compound; symmetry; theory; result
AsLi3; P6_3/mmc; r2SCAN+SOC; "valence spin splitting 0.00 meV; valence spin splitting coefficient α 0.00 eV Å; conduction spin splitting 0.00 meV; conduction spin splitting coefficient α 0.00 eV Å"
AsCs2NaS4; C2/m; r2SCAN+SOC; "valence spin splitting 0.00 meV; valence spin splitting coefficient α 0.00 eV Å; conduction spin splitting 0.00 meV; conduction spin splitting coefficient α 0.00 eV Å"
C4H8Br2CdN8; P2_1/c; r2SCAN+SOC; "valence spin splitting 0.00 meV; valence spin splitting coefficient α 0.00 eV Å; conduction spin splitting 0.00 meV; conduction spin splitting coefficient α 0.00 eV Å"
CuLuS2; Pnma; r2SCAN+SOC; "valence spin splitting 0.00 meV; valence spin splitting coefficient α 0.00 eV Å; conduction spin splitting 0.00 meV; conduction spin splitting coefficient α 0.00 eV Å"
B2O6PdSn; P-1; r2SCAN+SOC; "valence spin splitting 0.00 meV; valence spin splitting coefficient α 0.00 eV Å; conduction spin splitting 0.00 meV; conduction spin splitting coefficient α 0.00 eV Å"
O17P6Sr2; P2_1; r2SCAN+SOC; "valence spin splitting 0.00 meV; conduction spin splitting 0.00 meV"
C14H22O4; P21; r2SCAN+SOC; "valence spin splitting 2 meV; conduction spin splitting 0.00 meV"
Li2SbScSe4; P2/m; r2SCAN+SOC; "valence spin splitting 0.00 meV; valence spin splitting coefficient α 0.00 eV Å; conduction spin splitting 0.00 meV; conduction spin splitting coefficient α 0.00 eV Å"
CeHfO6Sr2; P2_1/c; r2SCAN+SOC; "valence spin splitting 0.00 meV; valence spin splitting coefficient α 0.00 eV Å; conduction spin splitting 0.00 meV; conduction spin splitting coefficient α 0.00 eV Å"
P2Sr2Zn; Cmc2_1; r2SCAN+SOC; "valence spin splitting 0.00 meV; conduction spin splitting 0.00 meV"
LiS4SbTl2; I-4; r2SCAN+SOC; "valence spin splitting 0.00 meV; conduction spin splitting 58 meV"
Li2S4ScY; P2/m; r2SCAN+SOC; "valence spin splitting 0.00 meV; valence spin splitting coefficient α 0.00 eV Å; conduction spin splitting 0.00 meV; conduction spin splitting coefficient α 0.00 eV Å"
CaSe3Zr; Pnma; r2SCAN+SOC; "valence spin splitting 0.00 meV; valence spin splitting coefficient α 0.00 eV Å; conduction spin splitting 0.00 meV; conduction spin splitting coefficient α 0.00 eV Å"
alpha-SrCN2; Pnma; r2SCAN+SOC; "valence spin splitting 0.00 meV; valence spin splitting coefficient α 0.00 eV Å; conduction spin splitting 0.00 meV; conduction spin splitting coefficient α 0.00 eV Å"
C12H13NO3; P2_1; r2SCAN+SOC; "valence spin splitting 0.00 meV; conduction spin splitting 0.00 meV"
C5H5BBrF4N; C2/c; r2SCAN+SOC; "valence spin splitting 0.00 meV; valence spin splitting coefficient α 0.00 eV Å; conduction spin splitting 0.00 meV; conduction spin splitting coefficient α 0.00 eV Å"
Rb2SnTe3; P-1; r2SCAN+SOC; "valence spin splitting 0.00 meV; valence spin splitting coefficient α 0.00 eV Å; conduction spin splitting 0.00 meV; conduction spin splitting coefficient α 0.00 eV Å"
HfRb3Se8Y3; R-3m; r2SCAN+SOC; "valence spin splitting 0.00 meV; valence spin splitting coefficient α 0.00 eV Å; conduction spin splitting 0.00 meV; conduction spin splitting coefficient α 0.00 eV Å"
PbZrO3; Cm; r2SCAN+SOC; "valence spin splitting 11 meV; valence spin splitting coefficient α 0.36 eV Å; conduction spin splitting 24 meV; conduction spin splitting coefficient α 0.38 eV Å"
BrHSTl2; P2_1/m; r2SCAN+SOC; "valence spin splitting 0.00 meV; valence spin splitting coefficient α 0.00 eV Å; conduction spin splitting 0.00 meV; conduction spin splitting coefficient α 0.00 eV Å"
LaN6Na3U2; C2/m; r2SCAN+SOC; "valence spin splitting 0.00 meV; valence spin splitting coefficient α 0.00 eV Å; conduction spin splitting 0.00 meV; conduction spin splitting coefficient α 0.00 eV Å"
AgCl6HfK; P-31c; r2SCAN+SOC; "valence spin splitting 0.00 meV; valence spin splitting coefficient α 0.00 eV Å; conduction spin splitting 0.00 meV; conduction spin splitting coefficient α 0.00 eV Å"
F4Rb; P1; r2SCAN+SOC; "valence spin splitting 23 meV; conduction spin splitting 1 meV"
AgO12P3Sn2; R-3; r2SCAN+SOC; "valence spin splitting 0.00 meV; valence spin splitting coefficient α 0.00 eV Å; conduction spin splitting 0.00 meV; conduction spin splitting coefficient α 0.00 eV Å"
Ag2AsBa2P; P-6m2; r2SCAN+SOC; "valence spin splitting 0.00 meV; conduction spin splitting 0.00 meV"
CaSi7N10; Pc; r2SCAN+SOC; "valence spin splitting 0.00 meV; conduction spin splitting 0.00 meV"
Cs4Cu2BiAs; Amm2; r2SCAN+SOC; "valence spin splitting 15 meV; conduction spin splitting 0.00 meV; conduction spin splitting coefficient α 0.10 eV Å"
F8RbTaTl2; P2/m; r2SCAN+SOC; "valence spin splitting 0.00 meV; valence spin splitting coefficient α 0.00 eV Å; conduction spin splitting 0.00 meV; conduction spin splitting coefficient α 0.00 eV Å"
PRuS; P2_1; r2SCAN+SOC; "valence spin splitting 0.00 meV; conduction spin splitting 6 meV; conduction spin splitting coefficient α 0.07 eV Å"
Pb4S4SnTe; R3m; r2SCAN+SOC; "valence spin splitting 22 meV; valence spin splitting coefficient α 1.6 eV Å; conduction spin splitting 24 meV; conduction spin splitting coefficient α 1.8 eV Å"
Br5CdKRb2; I4/mcm; r2SCAN+SOC; "valence spin splitting 0.00 meV; valence spin splitting coefficient α 0.00 eV Å; conduction spin splitting 0.00 meV; conduction spin splitting coefficient α 0.00 eV Å"
AlGaSe2Te2Zn; C2; r2SCAN+SOC; "valence spin splitting 0.00 meV; valence spin splitting coefficient α 0.19 eV Å; conduction spin splitting 0.00 meV; conduction spin splitting coefficient α 0.20 eV Å"